Simulation summary

compound & space group & case & method & remark & calculated band gap [eV] & lab value \\
\hline
ZnIn₄P₄S & R3m & - & HSE06 hybrid DFT & - & 1.36 & - \\
Sc₆WO₁₂ & R-3 & - & vdW-DF2 & - & 2.94 & - \\
ordered Sn₀.₅Ge₀.₅ & R-3m & under 0.5 GPa pressure & DFT-LDA & - & 0.00 & - \\
ZrTi₂GeO₈ & Cmmm & - & PBEsol0 & - & 4.27 & - \\
β-bismuth tetratitanate & - & (001) plane strained biaxially by +1% & HSE06 hybrid DFT & - & 3.56 & unstrained Bi2Ti4O11 (monoclinic, C2/c): optical gap 3.24 eV (powder, UV-Vis diffuse reflectance) \\
Cd2Hg2SeS3 & C2 & - & HSE06 hybrid DFT & - & 1.05 & - \\
Sn3GeS2Se6 & P3m1 & -1.6% biaxial strain in the (0001) plane & HSE06+D3(BJ) & - & 0.60 & - \\
BaCaZnBiAs & Cmc2₁ & - & LAK & - & 0.33 & - \\
Ti₄Nb₃MoN₄ & I4mm & - & HSEsol & - & 0.00 & - \\
grossite (CA2) & - & - & B1WC & - & 5.60 & - \\
ordered PbSnS₁.₅Se₀.₅ & Cm & - & WC & doubtful: the gap is so narrow that the bands may be crossed or inverted & 0.14 & - \\
Na₂InAsIBr₅ & P1 & - & r2SCANh & - & 1.89 & - \\
ordered MgBr₀.₅I₁.₅ & Pm & ε_[010] = +3%, uniaxial & HSE06+D3 & - & 4.45 & - \\
MoCr₇ & I4/mmm & (001) plane strained biaxially by -1% & DFT-LDA & - & 0.00 & - \\
TiCo4Ga & F-43m & on the lattice of LuCo4Ga & PBEsol+DMFT & - & 0.00 & - \\
ordered In₀.₂₅Ga₀.₅Al₀.₂₅Sb & P3m1 & - & HSEsol & - & 0.52 & - \\
Pt₃Zn₂Sb & P-3m1 & - & OFR2 & - & 0.00 & - \\
tetragonal scheelite BiVO4 & I41/a & +2% biaxial strain in the (001) plane, other dimensions held & GW (G0W0@PBEsol) & - & 3.63 & - \\
LaSnSbO₆ & P312 & - & DD-RSH-CAM & - & 6.67 & - \\
ScAl₂N₃ & I-4m2 & ε_[001] = +1%, uniaxial & DD-RSH-CAM & - & 4.28 & - \\
Mg₃Sc₂O₆ & R3m & - & HSE06 hybrid DFT & - & 4.18 & - \\
Pt₄Ni₆LiAu & I4/mmm & cell parameters taken from Pt₄Pd₆LiAu & vdW-DF & - & 0.00 & - \\
dihafnium nitride & I4₁/amd & cell parameters taken from Ti₂N & TM & - & 0.00 & - \\
MgAgZn & P-6m2 & - & AM05 & - & 0.00 & - \\